{"compound": "reaction cyclo[CH2CH2CH2CH2CH2CH]* → cyclo[CH2CH2CH2CH2CHCH]* + H* on Si-terminated C49-TiSi2(021) (axes a < c < b)", "method": "harmonic transition-state theory on RPBE//rev-vdW-DF2", "log₁₀ of the forward rate constant k_f (s⁻¹) at 200 °C": -0.4, "log₁₀ of the forward rate constant k_f (s⁻¹) at 300 °C": 2.0, "log₁₀ of the forward rate constant k_f (s⁻¹) at 400 °C": 3.7, "log10 of the reverse rate constant in s⁻¹ at 300 °C, per site at unit coverages": 3.5}
{"compound": "dissociation of adsorbed C2H4 into adsorbed CH2CH and H on CH3C-precovered Rh(111) (6.0 CH3C per nm²)", "system": "1.01 nm² cell", "method": "harmonic transition-state theory on RPBE//rev-vdW-DF2", "remark": "the reactant is unbound in this method, so this means little", "log₁₀ of the forward rate constant k_f (s⁻¹) at 200 °C": 5.8, "log₁₀ of the forward rate constant k_f (s⁻¹) at 300 °C": 7.0, "log₁₀ of the forward rate constant k_f (s⁻¹) at 400 °C": 7.8}
{"compound": "the reaction SiClCH3* → CH3* + SiCl* on Si-terminated TiSi(210) (axes b < c < a)", "method": "harmonic transition-state theory on r2SCAN+rVV10//rev-vdW-DF2", "remark": "the same calculation in rev-vdW-DF2 missed its lab check on barriers", "log₁₀ of the forward rate constant k_f (s⁻¹) at 200 °C": -1.8, "log₁₀ of the forward rate constant k_f (s⁻¹) at 300 °C": 0.8, "log₁₀ of the forward rate constant k_f (s⁻¹) at 400 °C": 2.6, "log10 of the reverse rate constant in s⁻¹ at 300 °C, per site at unit coverages": 8.3}
{"compound": "the reaction NH* → H* + N* on Cu(111)", "method": "harmonic transition-state theory on rev-vdW-DF2", "remark": "this method missed its lab check on barriers", "log₁₀ of the forward rate constant k_f (s⁻¹) at 200 °C": -7.5, "log₁₀ of the forward rate constant k_f (s⁻¹) at 300 °C": -3.9, "log₁₀ of the forward rate constant k_f (s⁻¹) at 400 °C": -1.3, "log10 of the reverse rate constant in s⁻¹ at 300 °C, per site at unit coverages": 6.1}